First-principles data

Task: estimate the r2SCAN result for Sc₃Al₂GaN₆ in P3m1, No. 156 (remark: doubtful: two programs disagree under PBEsol).
Answer: lattice thermal conductivity along the c axis at 300 K 21.67 W/(m K)

Task: estimate the r2SCAN+D3(BJ) result for LaBr2 in R3m (-1.2% biaxial strain in the (0001) plane).
Answer: strain normal to the (0001) plane 0.849 %